Computed values

Calculations on a complex of a P-on-In antisite and O at the P position in indium phosphide (charge +3, atom: P with 1 O at 1.52 Å and 3 P at 2.25 Å, part of the defect) with r2SCAN meta-GGA yield a net Bader charge on P in the ground state of 1.24 e and a defect-induced change in the Bader charge on phosphorus of 2.06 e. Calculations on interstitial H next to interstitial H in zinc-blende GaP in F-43m (charge 0, atom: P with 4 Ga at 2.35 to 2.39 Å, 2.8 Å from the defect) with r2SCAN meta-GGA yield a net Bader charge on P in the ground state of -0.79 e and a defect-induced change in the Bader charge on phosphorus of 0.01 e.